| crystal | symmetry | case | theory | result |
|---|---|---|---|---|
| BaGeB2O6 | R-3 | 600 K | r2SCAN | median velocity of phonons carrying heat along the worst-conducting direction 2.0 km/s; median τph (heat carriers, lowest-κ direction) 7.9 ps |
| yavapaiite-type BaGeP2O8 | - | 600 K | r2SCAN | median group velocity of heat-carrying phonons along the direction of highest thermal conductivity 2.5 km/s; median lifetime of phonons carrying heat along the best-conducting direction 0.62 ps |
| Cr5CsS8 | C2/m | 600 K | r2SCAN | median group velocity of heat-carrying phonons along the direction of highest thermal conductivity 2.2 km/s; median lifetime of phonons carrying heat along the best-conducting direction 3.1 ps |
| Nb7BaO9 | P4/mmm | 300 K | r2SCAN | median velocity of phonons carrying heat along the worst-conducting direction 2.7 km/s; median τph (heat carriers, lowest-κ direction) 19 ps |
| MoV3S8 | Cm | 600 K | r²SCAN+rVV10 | median velocity of phonons carrying heat along the worst-conducting direction 1.8 km/s; median τph (heat carriers, lowest-κ direction) 27 ps |
| Al3BC3 | P6_3cm | 300 K | r2SCAN | median velocity of phonons carrying heat along the worst-conducting direction 3.1 km/s; median τph (heat carriers, lowest-κ direction) 16 ps |
| scandium oxychloride | Pmmn | 300 K | r²SCAN+rVV10 | median group velocity of heat-carrying phonons along the direction of highest thermal conductivity 3.1 km/s; median lifetime of phonons carrying heat along the best-conducting direction 4.3 ps |
| Sr2YCu2AlO7 | Ima2 | at 300 K | r2SCAN | median velocity of phonons carrying heat along the worst-conducting direction 2.7 km/s; median τph (heat carriers, lowest-κ direction) 13 ps |
| BaFe2P2O8 | P1 | 600 K | r²SCAN+U | median group velocity of heat-carrying phonons along the direction of highest thermal conductivity 2.1 km/s; median lifetime of phonons carrying heat along the best-conducting direction 1.9 ps |
| MnRh2Te2Se2 | C2/m | at 300 K | r2SCAN | median group velocity of heat-carrying phonons along the direction of highest thermal conductivity 1.6 km/s; median lifetime of phonons carrying heat along the best-conducting direction 6.8 ps |
| In4Se3S2 | C2/m | at 300 K | r²SCAN+rVV10 | median velocity of phonons carrying heat along the worst-conducting direction 1.2 km/s; median τph (heat carriers, lowest-κ direction) 8.6 ps |
| BaP3 | C2/m | at 600 K | r2SCAN | median velocity of phonons carrying heat along the worst-conducting direction 1.8 km/s; median τph (heat carriers, lowest-κ direction) 9.7 ps |
| In4S3 | Pnnm | 300 K | r²SCAN+rVV10 | median group velocity of heat-carrying phonons along the direction of highest thermal conductivity 1.1 km/s; median lifetime of phonons carrying heat along the best-conducting direction 4.7 ps |
| Lu2CAt2 | P-3m1 | 300 K | r²SCAN+rVV10 | median velocity of phonons carrying heat along the worst-conducting direction 1.3 km/s; median τph (heat carriers, lowest-κ direction) 91 ps |
| Sb2Te3 | P-3m1 | at 300 K | r²SCAN+rVV10 | median group velocity of heat-carrying phonons along the direction of highest thermal conductivity 1.2 km/s; median lifetime of phonons carrying heat along the best-conducting direction 12 ps |
| RbC4O2N2H3S | C2/m | at 300 K | r2SCAN | median group velocity of heat-carrying phonons along the direction of highest thermal conductivity 1.7 km/s; median lifetime of phonons carrying heat along the best-conducting direction 1.4 ps |
| Ga3AgAs2Se2 | P-4m2 | 600 K | r2SCAN | median group velocity of heat-carrying phonons along the direction of highest thermal conductivity 1.4 km/s; median lifetime of phonons carrying heat along the best-conducting direction 2.8 ps |
| CdBiS2Br | C2/m | 300 K | r2SCAN | median group velocity of heat-carrying phonons along the direction of highest thermal conductivity 1.3 km/s; median lifetime of phonons carrying heat along the best-conducting direction 4.4 ps |
| Bi2SrSe4 | R-3m | 300 K | r²SCAN+rVV10 | median velocity of phonons carrying heat along the worst-conducting direction 0.85 km/s; median τph (heat carriers, lowest-κ direction) 50 ps |
| barium metatantalate | Pbam | 600 K | r2SCAN | median group velocity of heat-carrying phonons along the direction of highest thermal conductivity 3.0 km/s; median lifetime of phonons carrying heat along the best-conducting direction 0.76 ps |
| RbPSe2S | Immm | 300 K | r²SCAN+rVV10 | median velocity of phonons carrying heat along the worst-conducting direction 1.1 km/s; median τph (heat carriers, lowest-κ direction) 6.3 ps |
| Nb3Te4 | P6_3/m | 600 K | r²SCAN+rVV10 | median velocity of phonons carrying heat along the worst-conducting direction 1.6 km/s; median τph (heat carriers, lowest-κ direction) 11 ps |
| CrPSeS3 | C2/m | 300 K | r²SCAN+rVV10 | median velocity of phonons carrying heat along the worst-conducting direction 1.5 km/s; median τph (heat carriers, lowest-κ direction) 45 ps |
| GaSr2GeN | P2_1/m | 300 K | r2SCAN | median velocity of phonons carrying heat along the worst-conducting direction 1.7 km/s; median τph (heat carriers, lowest-κ direction) 16 ps |
| Cr3NiS6 | R-3 | 300 K | r2SCAN | median group velocity of heat-carrying phonons along the direction of highest thermal conductivity 2.6 km/s; median lifetime of phonons carrying heat along the best-conducting direction 9.7 ps |
| RhBa2O3F | P4/nmm | 300 K | r2SCAN | median group velocity of heat-carrying phonons along the direction of highest thermal conductivity 2.0 km/s; median lifetime of phonons carrying heat along the best-conducting direction 5.5 ps |
| As2P | C2/m | 300 K | r²SCAN+rVV10 | median velocity of phonons carrying heat along the worst-conducting direction 1.1 km/s; median τph (heat carriers, lowest-κ direction) 35 ps |
| EuAl2Se4 | Cccm | at 600 K | r²SCAN+rVV10 | median velocity of phonons carrying heat along the worst-conducting direction 1.5 km/s; median τph (heat carriers, lowest-κ direction) 6.0 ps |
| InLaS3 | P2_1/m | 600 K | r²SCAN+rVV10 | median velocity of phonons carrying heat along the worst-conducting direction 1.2 km/s; median τph (heat carriers, lowest-κ direction) 6.3 ps |
| KGeH | P21/m | at 300 K | r²SCAN+rVV10 | median group velocity of heat-carrying phonons along the direction of highest thermal conductivity 1.8 km/s; median lifetime of phonons carrying heat along the best-conducting direction 7.6 ps |
| Ca2ZnO3 | Cmc21 | at 300 K | r2SCAN | median velocity of phonons carrying heat along the worst-conducting direction 2.3 km/s; median τph (heat carriers, lowest-κ direction) 8.9 ps |
| ScPSe4 | C2/m | 300 K | r²SCAN+rVV10 | median group velocity of heat-carrying phonons along the direction of highest thermal conductivity 1.3 km/s; median lifetime of phonons carrying heat along the best-conducting direction 9.3 ps |